First-principles data

Re adatom on free-standing 1H-MoTe2 monolayer with a Mo monovacancy (where it lands, in a periodic sheet of 62 atoms) was studied in r2SCAN+rVV10, where its highest filled level relative to the vacuum (on the atom's side) equals -4.77 eV and its lowest empty level relative to the vacuum (on the atom's side) equals -4.35 eV.
Zr/1H-MoSe2 free-standing monolayer with a four-Se vacancy cluster made of two adjacent empty columns (one Zr atom) (where it lands, in a periodic sheet of 77 atoms) was studied in r2SCAN+rVV10, where its highest filled level relative to the vacuum (on the atom's side) equals -5.03 eV and its lowest empty level relative to the vacuum (on the atom's side) equals -4.60 eV.